Calculated properties

Bi3In3Se7S in R3m, rhombohedral (under biaxial strain of +0.75% in the (11-20) plane) was studied in PBEsol, where its density of states within about 0.4 eV of the Fermi level equals 0.249 states/eV per atom, its energy relative to the unstrained cell equals 0.401 meV/atom and its mean in-plane stress, positive in tension equals 0.330 GPa.